With transition-state theory on r2SCAN+rVV10, we obtain for the reaction O-H* + Hf(OiPr)4 → O-Hf(OiPr)3* + iPrOH (Hf(OiPr)4 = tetraisopropoxohafnium) at a full inhibitor layer of bis(dimethylamino)dimethylsilane (bound by SiMe2(NMe2)2 + H* → SiC4H12N* + C2H7N; 2.1 per nm²), less one molecule per cell, on non-crystalline SiO2 with 4.1 surface OH groups per square nanometer (1.45 nm² supercell, gas pressure 10 Pa) (remark: not checked against measurements; an unconfirmed saddle; crowded by its periodic images; one patch of a glass that a learned potential made; the reference layer relaxed to a lower form; the slab has a lower form; with estimated vibrations) a Arrhenius activation energy of the reaction from the adsorbed state (250 °C) of 0.07 eV, a log10 of the prefactor of the reaction from the adsorbed state in s⁻¹ (250 °C) of 11.5 and a log10 of the rate constant of the reaction from the adsorbed state in s⁻¹ (250 °C) of 10.8.